First-principles data

1. non-crystalline HfO2 layer over a non-crystalline SiO2 underlayer, O atom (bonded to 1 Si at 1.63 Å and 2 Hf at 2.13 to 2.20 Å; 4.6 Å from the defect's centre; 1.0 Å into the amorphous HfO2 from the interface) at an O vacancy (charge -1; spin moment 1 μB; 3.1 Å into the amorphous SiO2 from the interface) in a stack: DFT-HSE06 (remark: one small model of the interface) net charge on O from ground-state IAO population analysis -0.83 e
2. non-crystalline HfO2 layer over a non-crystalline Al2O3 underlayer, O atom (bonded to 4 Hf at 2.11 to 2.59 Å; 4.5 Å from the defect's centre; 3.4 Å into the amorphous HfO2 from the interface) at an O vacancy (charge +1; spin moment 1 μB; 4.1 Å into the amorphous HfO2 from the interface) in a stack: DFT-HSE06 (remark: one small model of the interface; includes a wider rearrangement of the stack) net charge on O from ground-state IAO population analysis -0.80 e
3. SiO2 on (001) silicon (model 3), O atom (bonded to 2 Si at 1.62 to 1.64 Å with an angle of 131°; 3.9 Å from the defect's centre; 1.7 Å into the Si from the interface) at a regular Si-Si bond with added H (charge 0; spin moment 1 μB; 0.5 Å into the Si from the interface) in a stack: DFT-HSE06 (remark: one small model of the interface; the passivant doesn't stay bonded at the defect; the named bond stays whole, and another breaks) net charge on O from ground-state IAO population analysis -0.92 e
4. Si(001)-supported HfO2/SiO2 containing La dopants, O atom (bonded to 1 Si at 1.61 Å and 1 Hf at 1.96 Å with an angle of 133°; 1.3 Å into the amorphous SiO2 from the SiO2/HfO2 interface nearest the channel's lower face) in a stack: DFT-HSE06 (remark: one small model of the interface) net charge on O from ground-state IAO population analysis -0.84 e
5. Al2O3 on (0001) Al0.25Ga0.75N, O atom (bonded to 2 Al at 1.70 to 1.73 Å with an angle of 133°; 1.5 Å from the defect's centre; 4.9 Å into the amorphous Al2O3 from the interface at the Ga face (0001) of Al0.25Ga0.75N) at an O vacancy (charge +1; spin moment 1 μB; 4.8 Å into the amorphous Al2O3 from the interface at the Ga face (0001) of Al0.25Ga0.75N) in a stack: DFT-HSE06 (remark: one small model of the interface; the glass has partly ordered; atoms move off their sites) net charge on O from ground-state IAO population analysis -0.92 e
6. (100)-oriented orthorhombic Hf0.5Zr0.5O2 on amorphous Al2O3, O atom (bonded to 1 H at 0.98 Å, 2 Al at 1.86 to 1.97 Å and 1 Zr at 2.69 Å; bonded to the added H; 1.2 Å into the amorphous Al2O3 from the interface) at interstitial H (charge +1; 1.5 Å into the amorphous Al2O3 from the interface) in a stack: DFT-HSE06 (remark: one small model of the interface; the alloy is an ordered stand-in) net charge on O from ground-state IAO population analysis -0.76 e
7. Si4O5N2 on Si(001), O atom (bonded to 2 Si at 1.63 to 1.65 Å with an angle of 121°; 5.3 Å from the defect's centre; 1.9 Å into the Si from the interface) at interstitial H (charge -1; 0.7 Å into the Si from the interface) in a stack: DFT-HSE06 (remark: one small model of the interface) net charge on O from ground-state IAO population analysis -0.92 e
8. SiO2 on diamond(111), O atom (bonded to 2 Si at 1.61 to 1.62 Å with an angle of 136°; 5.2 Å into the amorphous SiO2 from the interface) in a stack: DFT-HSE06 (remark: one small model of the interface) net charge on O from ground-state IAO population analysis -0.92 e
9. (100)-oriented orthorhombic Hf0.5Zr0.5O2 on amorphous SiO2, O atom (bonded to 1 Zr at 2.08 Å and 2 Hf at 2.10 to 2.23 Å; 1.9 Å into the orthorhombic Hf0.5Zr0.5O2 from the interface) in a stack: DFT-HSE06 (remark: one small model of the interface; the alloy is an ordered stand-in) net charge on O from ground-state IAO population analysis -0.79 e
10. HfO2 on (001) silicon, O atom (bonded to 3 Hf at 2.08 to 2.13 Å; 6.5 Å into the amorphous HfO2 from the interface) in a stack: DFT-HSE06 (remark: one small model of the interface) net charge on O from ground-state IAO population analysis -0.80 e
11. SiO2 on strained Si0.5Ge0.5(001) lattice-matched in plane to Si, O atom (bonded to 2 Si at 1.59 to 1.65 Å with an angle of 163°; 1.6 Å from the defect's centre; 0.4 Å into the amorphous SiO2 from the interface) at a Si dangling bond (backed by one Ge, one O and one Si) (charge +1; 1.0 Å into the Si0.5Ge0.5 from the interface) in a stack: DFT-HSE06 (remark: one small model of the interface; the alloy is an ordered stand-in) net charge on O from ground-state IAO population analysis -0.86 e
12. heterostructure of SiO2 on 4H-SiC with (11-20) substrate orientation, O atom (bonded to 1 C at 1.37 Å and 1 Si at 1.66 Å with an angle of 114°; bonded to the added C; 2.8 Å into the amorphous SiO2 from the interface) at interstitial C (charge +2; 3.9 Å into the amorphous SiO2 from the interface) in a stack: DFT-HSE06 (remark: one small model of the interface; includes a wider rearrangement of the stack; not converged with the cell's size) net charge on O from ground-state IAO population analysis -0.62 e
13. HfO2 on InP(001) with In termination, O atom (bonded to 4 Hf at 2.08 to 2.24 Å; 4.0 Å into the amorphous HfO2 from the interface) in a stack: DFT-HSE06 (remark: one small model of the interface) net charge on O from ground-state IAO population analysis -0.74 e
14. non-crystalline Al2O3 layer over a non-crystalline Si3N4 underlayer, O atom (bonded to 2 Si at 1.61 to 1.69 Å with an angle of 139°; 0.6 Å into the amorphous Si3N4 from the interface) in a stack: DFT-HSE06 (remark: one small model of the interface) net charge on O from ground-state IAO population analysis -0.87 e
15. SiO2 on strained Si0.75Ge0.25(001) lattice-matched in plane to Si, O atom (bonded to 2 Si at 1.64 Å with an angle of 133°; 2.3 Å from the defect's centre; 0.4 Å into the amorphous SiO2 from the interface) at a regular Si-Si bond (charge 0; 1.4 Å into the Si0.75Ge0.25 from the interface) in a stack: DFT-HSE06 (remark: one small model of the interface; the alloy is an ordered stand-in; atoms move off their sites) net charge on O from ground-state IAO population analysis -0.89 e
16. SiO2 on the polar faces of Al0.25Ga0.75N, O atom (bonded to 1 Si at 1.59 Å and 1 Ga at 1.78 Å with an angle of 125°; 1.0 Å into the amorphous SiO2 from the interface at the metal face (0001) of Al0.25Ga0.75N) in a stack: DFT-HSE06 (remark: one small model of the interface) net charge on O from ground-state IAO population analysis -0.89 e
17. HfO2 on GaAs(001) with Ga termination, O atom (bonded to 3 Hf at 2.04 to 2.12 Å; 5.9 Å into the amorphous HfO2 from the interface) in a stack: DFT-HSE06 (remark: one small model of the interface) net charge on O from ground-state IAO population analysis -0.75 e
18. amorphous Al2O3 on amorphous InGaZnO4, O atom (bonded to 1 Al at 1.72 Å, 1 Zn at 1.87 Å and 1 In at 2.08 Å; 3.1 Å from the defect's centre; 2.0 Å into the amorphous InGaZnO4 from the interface) at an O vacancy with added 2 F (charge 0; 0.5 Å into the amorphous Al2O3 from the interface) in a stack: DFT-HSE06 (remark: one small model of the interface; includes a wider rearrangement of the stack; atoms move off their sites) net charge on O from ground-state IAO population analysis -1.00 e
19. amorphous HfO2 on monolayer WSe2, O atom (bonded to 3 Hf at 2.03 to 2.26 Å; 4.9 Å into the amorphous HfO2 from the interface) in a stack: HSE06 on HSE06+D3(BJ) geometries (remark: one small model of the interface) net charge on O from ground-state IAO population analysis -0.78 e
20. non-crystalline Al2O3 layer over a non-crystalline InGaZn4O7 underlayer, O atom (bonded to 1 H at 0.97 Å, 1 Al at 1.80 Å and 1 Zn at 2.01 Å; bonded to the added H; 0.1 Å into the amorphous InGaZn4O7 from the interface) at C on O's site with added H (charge 0; spin moment 1 μB; 1.4 Å into the amorphous InGaZn4O7 from the interface) in a stack: DFT-HSE06 (remark: one small model of the interface; includes a wider rearrangement of the stack; a lower structure may be missing) net charge on O from ground-state IAO population analysis -0.87 e
21. amorphous Al2O3 on amorphous SiO2, O atom (bonded to 2 Si at 1.61 to 1.62 Å with an angle of 161°; 6.2 Å into the amorphous SiO2 from the interface) in a stack: DFT-HSE06 (remark: one small model of the interface) net charge on O from ground-state IAO population analysis -0.93 e
22. non-crystalline HfO2 layer over a non-crystalline InGaZnO4 underlayer, O atom (bonded to 2 Ga at 1.84 to 1.88 Å and 1 In at 2.07 Å; 4.5 Å from the defect's centre; 4.3 Å into the amorphous InGaZnO4 from the interface) at an O vacancy (charge +2; 6.5 Å into the amorphous InGaZnO4 from the interface) in a stack: DFT-HSE06 (remark: one small model of the interface) net charge on O from ground-state IAO population analysis -0.83 e
23. Al2O3 on GaAs(001) with As termination, O atom (bonded to 3 Al at 1.71 to 1.91 Å; 1.9 Å into the amorphous Al2O3 from the interface) in a stack: DFT-HSE06 (remark: one small model of the interface) net charge on O from ground-state IAO population analysis -0.90 e
24. HfO2 on InAs(001) with In termination, O atom (bonded to 2 Hf at 2.05 to 2.11 Å and 1 In at 2.16 Å; 0.7 Å into the amorphous HfO2 from the interface) in a stack: DFT-HSE06 (remark: one small model of the interface) net charge on O from ground-state IAO population analysis -0.79 e
25. non-crystalline HfO2 layer over a non-crystalline In2O3 underlayer, O atom (bonded to 3 In at 2.03 to 2.10 Å; 1.6 Å into the amorphous In2O3 from the interface) in a stack: DFT-HSE06 (remark: one small model of the interface) net charge on O from ground-state IAO population analysis -0.84 e
26. amorphous SiO2 on amorphous InGaZnO4 (model 2), O atom (bonded to 2 Ga at 1.92 to 2.06 Å, 1 Zn at 1.98 Å and 1 In at 2.22 Å; 5.9 Å into the amorphous InGaZnO4 from the interface) in a stack: DFT-HSE06 (remark: one small model of the interface) net charge on O from ground-state IAO population analysis -0.89 e
27. HfO2/SiO2 on strained Si0.75Ge0.25(001) lattice-matched in plane to Si, O atom (bonded to 3 Hf at 1.95 to 2.23 Å; 0.1 Å into the amorphous SiO2 from the SiO2/HfO2 interface nearest the channel's lower face) in a stack: DFT-HSE06 (remark: one small model of the interface; the alloy is an ordered stand-in) net charge on O from ground-state IAO population analysis -0.72 e
28. single-layer MoS2 with an amorphous HfO2 overlayer, O atom (bonded to 2 Hf at 1.89 to 2.07 Å with an angle of 144°; 0.0 Å from the defect's centre; 2.0 Å into the amorphous HfO2 from the interface) at an O dangling bond (backed by one Hf) (charge -1; 2.0 Å into the amorphous HfO2 from the interface) in a stack: HSE06 on HSE06+D3(BJ) geometries (remark: one small model of the interface) net charge on O from ground-state IAO population analysis -0.73 e
29. amorphous ZrO2 on amorphous Al2O3, O atom (bonded to 3 Al at 1.78 to 1.97 Å; 2.4 Å from the defect's centre; 1.6 Å into the amorphous Al2O3 from the interface) at an O vacancy (charge 0; 0.3 Å into the amorphous Al2O3 from the interface) in a stack: DFT-HSE06 (remark: one small model of the interface) net charge on O from ground-state IAO population analysis -0.90 e
30. amorphous SiO2 on rutile SnO2(101), O atom (bonded to 2 Si at 1.62 to 1.63 Å with an angle of 152°; 5.0 Å into the amorphous SiO2 from the interface) in a stack: DFT-HSE06 (remark: one small model of the interface) net charge on O from ground-state IAO population analysis -0.91 e
31. a-SiO2/β-Ga2O3(-201), O atom (bonded to 2 Si at 1.66 to 1.70 Å and 1 Ga at 2.12 Å; 1.5 Å into the amorphous SiO2 from the interface) in a stack: DFT-HSE06 (remark: one small model of the interface) net charge on O from ground-state IAO population analysis -0.84 e
32. (001) silicon with ZrO2 over an interlayer of SiO2, O atom (bonded to 2 Si at 1.66 to 1.69 Å and 1 Zr at 2.49 Å; 0.6 Å into the amorphous SiO2 from the SiO2/ZrO2 interface nearest the channel's lower face) in a stack: DFT-HSE06 (remark: one small model of the interface) net charge on O from ground-state IAO population analysis -0.92 e